Simulation summary

alpha-quartz silica, (C_O–C_Si) defect complex, charge -1, spin 1/2, about C1 symmetry, nucleus: O with 2 Si at 1.60 to 1.63 Å, 2.84 Å from the atom with the most spin by HSE06 (remark: this charge is never the stable one) => ¹⁷O A_iso -14.5 MHz, axial component of the ¹⁷O hyperfine tensor, (A∥ − A_iso)/2 -3.69 MHz, ¹⁷O nuclear quadrupole coupling e²Qq/h -5.37 MHz, EFG asymmetry parameter η 0.22, net spin within the atom's Voronoi cell 0.023 electrons, s-orbital spin population in the atom's PAW sphere 0.002 electrons
beta-gallium(III) oxide (C2/m), (Ti_Ga–V_Ga) defect complex, charge 0, spin 1, on the Ga site with 4 O at a mean 1.84 Å and the Ga site with 4 O at a mean 1.84 Å, about C2h symmetry, nucleus: O with 2 Ga at 1.98 Å, with the most spin, mean of 2 alike by r²SCAN on HSE06 geometries (remark: in a test radical the isotropic part was over 25% off the all-electron value) => ¹⁷O A_iso -51.2 MHz, axial component of the ¹⁷O hyperfine tensor, (A∥ − A_iso)/2 -66.0 MHz
monoclinic hafnia (P2_1/c), Cu_Hf center, charge -1, spin 1, about C1 symmetry, nucleus: O with 1 Cu at 1.92 Å and 2 Hf at 2.03 to 2.10 Å, 1.92 Å from the atom with the most spin, mean of 2 alike by HSE06 (remark: the ground state is unsure) => ¹⁷O A_iso -34.0 MHz, axial component of the ¹⁷O hyperfine tensor, (A∥ − A_iso)/2 -14.4 MHz, ¹⁷O nuclear quadrupole coupling e²Qq/h -4.82 MHz, EFG asymmetry parameter η 0.32, net spin within the atom's Voronoi cell 0.173 electrons, s-orbital spin population in the atom's PAW sphere 0.009 electrons
Si2N2O (disilicon dinitride oxide) (Cmc2_1), Cu_Si center, charge 0, spin 3/2, about C1 symmetry, nucleus: O with 1 Si at 1.60 Å and 1 Cu at 1.81 Å, 1.81 Å from the atom with the most spin by DD-PBE0 on HSE06 geometries => ¹⁷O A_iso -18.6 MHz, axial component of the ¹⁷O hyperfine tensor, (A∥ − A_iso)/2 4.66 MHz, ¹⁷O nuclear quadrupole coupling e²Qq/h -3.97 MHz, net spin within the atom's Voronoi cell 0.148 electrons